Simulation summary

the tetragonal PtTe(101) surface [P4_2/mmc, no. 131] (6.8 Å thick layer) was studied in r²SCAN+SOC, where its work function equals 5.1 eV.
the monoclinic Ru2Co3(100) surface [C2/m, no. 12] (7.2 Å thick layer) was studied in HSE06, where its work function equals 4.4 eV.